Relaxed structures from a DFT study of the gas-phase abstraction WH2Cp2 + F → WHCp2 + HF

They can include metastable forms and fragments. Learned potentials proposed many of the starting structures.

The products' complex (10 C, 1 F, 12 H and 1 W atoms, doublet), relaxed in ωB97X-D3(BJ):
24
pbc="F F F"
W 0.148 -0.173 0.083
C 1.519 1.384 1.192
H 2.498 1.685 0.821
C 0.283 1.991 0.831
H 0.163 2.866 0.195
C -0.758 1.266 1.509
H -1.818 1.514 1.496
C -0.145 0.207 2.272
H -0.651 -0.484 2.944
C 1.271 0.297 2.068
H 2.025 -0.36 2.498
C -1.833 -0.729 -0.747
H -2.75 -0.211 -0.472
C -1.285 -1.889 -0.088
H -1.711 -2.41 0.768
C -0.13 -2.298 -0.831
H 0.521 -3.139 -0.596
C 0.031 -1.403 -1.918
H 0.84 -1.433 -2.647
C -1.004 -0.426 -1.882
H -1.156 0.37 -2.609
H 1.105 1.337 -1.718
H 1.616 0.019 -0.79
F 1.221 2.02 -2.378

The reactants' complex (10 C, 1 F, 12 H and 1 W atoms, doublet), relaxed in ωB97X-D3(BJ):
24
pbc="F F F"
W -0.408 -0.039 -0.251
C 0.487 -0.299 -2.41
H 0.43 -1.283 -2.871
C 1.494 0.137 -1.514
H 2.383 -0.427 -1.233
C 1.136 1.446 -1.039
H 1.719 2.067 -0.361
C -0.105 1.793 -1.633
H -0.63 2.738 -1.518
C -0.521 0.696 -2.461
H -1.435 0.652 -3.048
C 1.084 -0.412 1.68
H 2.145 -0.195 1.544
C 0.059 0.57 1.839
H 0.191 1.643 1.973
C -1.168 -0.17 1.988
H -2.143 0.273 2.189
C -0.83 -1.558 2.169
H -1.55 -2.369 2.277
C 0.533 -1.704 1.978
H 1.069 -2.651 1.902
H -1.378 1.306 0.051
H -2.027 -0.191 -0.753
F -0.535 -2.022 -0.499
